scalar-relativistic CCSD(T) run on Sn + Pt system (two neutral atoms in free space), lowest state found, classical two-body scattering using the repulsive portion of V(R), COM collision energy (remark: not checked against measurements) finished: σm at 100 eV = 5.68 Å², σm at 300 eV = 3.77 Å²
transition-state theory with Eckart tunneling on PBE0-D3(BJ)//ωB97X-D3(BJ) run on gas-phase reaction Mo(cyclo[CH2CHCHCHCHCHCH])(CO)2 + Si(OH)2(OSiH3)2 → MoH(cyclo[CH2CHCHCHCHCHCH])(OSi(OH)(OSiH3)2)(CO)2, second reactant: a molecular model of a geminal silanol; surface modeled: silica (remark: not checked against measurements; overstated, as the saddle lies below the reactants) finished: log10(k∞/cm³ molecule⁻¹ s⁻¹) at 100 °C = -15.4, log10(k∞/cm³ molecule⁻¹ s⁻¹) at 200 °C = -15.8, log10(k∞/cm³ molecule⁻¹ s⁻¹) at 300 °C = -15.9, log10(k∞/cm³ molecule⁻¹ s⁻¹) at 400 °C = -16.1
r2SCAN ΔSCF on r2SCAN+rVV10 geometries run on bare (100)-oriented silicon surface with asymmetric dimers in a primitive (2×2) pattern, Zr atom (bonded to 3 N and 5 C, and to Si of the surface) of intact adsorbed ZrCp(NMe2)3, 0.85 nm⁻² coverage (remark: not checked against measurements; partly dissociated, with a bond stretched by over 18%; less sure, as electrons probably drifted into a level that the hole pulls down; less sure for a transition metal in a compound) finished: core-level Zr 3d5/2 binding-energy shift (relative to Zr bonded to 3 N and 5 C in gaseous ZrCp(NMe2)3) = 0.86 eV, final-state (screening) part of the Zr 3d5/2 shift (relative to Zr bonded to 3 N and 5 C in gaseous ZrCp(NMe2)3) = -2.18 eV
ωB97M-V//ωB97X-D3(BJ) run on gaseous Nb(OH)3, name: trihydroxoniobium (remark: a ground state's spin is unsure) finished: E(cation, optimized) − E(cation, neutral geometry) = -0.11 eV
HSE06 on r2SCAN geometries run on amorphous In-Ga-Zn oxide (In:Ga:Zn = 10:1:1), In atom (bonded to 6 O; 3.22 Å from the defect) at interstitial H (charge -1; as a hydroxyl; nearest metals In at 2.6 Å, Ga at 2.6 Å, Ga at 2.8 Å, In at 2.8 Å and In at 3.1 Å) (remark: such values missed their lab check, which had only other elements; a learned potential made the glass; it may ionize in a larger cell; metals trap two of the electrons, and in HSE06 such forms are almost never as stable as charge +1; includes a lasting rearrangement of the glass) finished: ¹¹⁵In quadrupolar coupling constant C_Q = -250 MHz
r2SCAN+rVV10 run on SiH2(NHtBu)2 adsorbed on Ru(0001), with a full layer of H in fcc hollows, coverage 0.63 per nm², intact (remark: not checked against measurements; at best metastable, as a reacted form is lower in r2SCAN+rVV10) finished: adsorption energy (negative if bound) = -0.93 eV
LDA on r2SCAN+rVV10 geometries run on polar tetragonal (P4mm) BaTiO3(001) slab between the (001) faces of two short-circuited palladium electrodes, 17 cation planes thick, ending in TiO2, fcc Pd strained to fit the film, abrupt single-domain model (remark: the same calculation in r2SCAN+rVV10 missed its lab check; carriers spilled into the film in r2SCAN+rVV10, so barriers and fields reflect a pinned band edge, not the interface; includes any change in the interface's bonding) finished: change in electron Schottky barrier height on polarization reversal (P away from minus toward the electrode) = 0.53 eV
LAK on r2SCAN geometries run on amorphous-phase InGaZnO4, O atom (bonded to 1 In, 2 Ga and 1 Zn; 3.79 Å from the defect) at interstitial H (charge -1; as H on metal; nearest metals Zn at 1.7 Å, Ga at 1.7 Å, Zn at 2.7 Å, Ga at 3.2 Å and Ga at 3.2 Å) (remark: such values missed their lab check; a learned potential made the glass; usually not the lowest form at this charge) finished: NQCC C_Q for ¹⁷O = 2.80 MHz
RPBE on r2SCAN+rVV10 geometries run on Nb adatom on free-standing 1H-WSe2 monolayer with a W monovacancy (remark: the same calculation in r2SCAN+rVV10 missed its lab check) finished: E_bind at the most favourable binding site, free-atom reference, positive when bound = 12.22 eV, ETS (through-sheet penetration, free atom = 0) = -4.53 eV, energy at the global minimum site vs. adatom on the pristine sheet = -10.99 eV, relative energy of the pass-through transition state (zero: adatom on pristine sheet) = -3.30 eV
HISS + transition-state theory with r2SCAN prefactors run on H_i in a-In-Ga-Zn-O (In:Ga:Zn = 1:3:2), structure 6, 168 atoms per cell (remark: a learned potential made the glass; the activation energy is too high, to judge by measurements) finished: Ea(D) of the defect (q = +1, 100–400 °C) = 1.15 eV, common logarithm of the pre-exponential diffusion constant D₀ in cm² s⁻¹, charge state +1, 100 to 400 °C = -0.9
ωB97M-V//ωB97X-D3(BJ) run on gas-phase dissociation Si(OH)(OEt)3 → Si(OEt)3 + OH (remark: not checked against measurements) finished: BDE at 0 K = 5.95 eV
ωB97M-V//r2SCAN+rVV10 run on bare rutile GeO2(110), etch step *Ge + *OH + HF(g) → *Ge-F + H2O(g) (HF turning OH into H2O; once the site has reacted with 1 HF), 1.07 nm² cell (remark: not checked against measurements; a better way to the gas may need less; sensitive to the slab's thickness) finished: desorption energy of the volatile product = 2.14 eV